Simulation summary

| Crystal | Space group | Case | Functional | Result | measured |
|---|---|---|---|---|---|
| Ca3SnTe4 | Pm-3m | element: Ca | r2SCAN | average Ca 2p3/2 screening shift 1.04 eV | - |
| Cu₂V₂O₇ | C2 | - | r2SCAN+U+rVV10 | ρ 4.03 g/cm³; energy above the lowest-energy combination of other phases 41 meV atom⁻¹ | Cu2V2O7 (β (ziesite), C2/c): density = 3.86 g/cm³ (measured specific gravity, synthetic) |
| Li₃CuAl₂O₄F₂ | P3̄m1 | - | HSE06 | computed min. direct gap 4.18 eV | - |
| BaPtIn2 | Cmcm | (130) surface | r2SCAN | vacuum work function 3.37 eV | - |
| AgCuZnGeS4 | I-4 | - | HSE06 | magnetic moment per atom 0.00 Bohr magnetons per atom | - |
| ZrRu₃C | Pm3̄m | - | r2SCAN | ρ 9.99 g/cm³; energy above the lowest-energy combination of other phases 30 meV atom⁻¹; E_coh per atom 6.81 eV per atom; D(EF) 0.27 per eV per atom | - |
| Ac₄Al₃CrO₁₂ | P4/mmm | - | HSE06 | computed VBM–CBM gap 4.97 eV | - |
| Sr₂Zr₃N₅ | P2₁/m | - | a learned potential, quasi-harmonic to first order, on a structure that the potential relaxed and DFT didn't | direction-averaged linear CTE at 300 K (MLIP) 8.2 ppm/°C; mean linear thermal expansion coefficient from 300 to 1000 K predicted by a machine-learning potential 9.3 ppm/°C; Grüneisen parameter γ at 300 K (MLIP) 1.61; thermal pressure coefficient at 300 K from a machine-learning potential 3.91 MPa/K | - |
| GaZr₄Sn₃Te₄ | P4̄2m | - | r2SCAN | ρ 7.56 g/cm³; energy above the lowest-energy combination of other phases -5 meV atom⁻¹; E_coh per atom 4.49 eV per atom; D(EF) 0.23 per eV per atom | - |
| Ca₃Ga₃Ge₂SbO₁₄ (213̄1) surface | P321 | - | r2SCAN | E_surf 1.24 J m-2 | - |
| ScPd4P2 | P42/mnm | - | r2SCAN | ρ 8.17 g/cm³; energy above the lowest-energy combination of other phases 85 meV atom⁻¹; E_coh per atom 4.66 eV per atom; D(EF) 0.28 per eV per atom | - |
| Ni₁₇Al₁₂Si₂₀ | I4̄3m | - | r2SCAN | volume 13.3 Å3/atom | - |